| Formula | Symmetry | Case | Theory | Site-projected net spin of p character (PAW sphere) [electrons] |
|---|---|---|---|---|
| monoclinic HfO2 | P21/c | S on O's site next to W on Hf's site, charge -1, spin 3/2, on the O site with 3 Hf at a mean 2.08 Å, about C1 symmetry, nucleus: O with 3 Hf at 2.04 to 2.11 Å, 3.0 Å from the atom with the most spin | HSE06 | 0.016 |